The (110) surface of chalcopyrite CdGeAs2 (I-42d) (16.8 Å film) was studied in DFT-PBEsol, where its computed band gap equals 0.5 eV. When bulk CdGeAs2 (I-42d) is measured, the band gap is 0.54 eV (298 K). Within SCAN, V2AlC MAX phase(11-20) (5.8 Å film) is found to have a density of states within about 0.2 eV of the Fermi energy of 0.492 states/eV per atom. 4H-SiC(10-10) (10.7 Å film, hydrogen-capped) was studied in PW91, where its IP equals 5.0 eV. Li4NH(001) (I4_1/a) (7.4 Å film) was studied in DFT-r2SCAN, where its slab thickness d between the centres of the outermost atoms equals 6.621 angstrom.